the C54 TiSi2(001)/TiSi2(001) interface with 11.9 C atoms/nm² (close-packed rows parallel across the stack, lowermost layer listed first, axes a, b, c in order of increasing length) was studied in LAK + Landauer transport (remark: the same calculation in r2SCAN missed its lab check on sharp joins of pure metals; an idealized interface; a lower structure may exist), where its specific resistance equals 2.47 fΩ m², its average electron reflection coefficient equals 57.3 % and its Landauer conductance per unit cross-sectional area equals 0.2316 ×10¹⁵ S/m².
An ordered monolayer of the alcohol C8H18O (R-OH → RO* + H*, R = octyl, H* on a surface anion) on clean Cu2O(111) surface (4.84 × 10¹⁴ molecules/cm², 3 per cell) was studied in rev-vdW-DF2 (remark: this kind of calculation missed its lab check; a non-stoichiometric surface may be more stable; not every molecule is bonded to the surface; protons moved, so the layer isn't quite the equation's product; includes a rearrangement of the surface), where its monolayer thickness d between the uppermost atoms of the uncoated substrate and of the molecules, neglecting H equals 10.0 angstrom.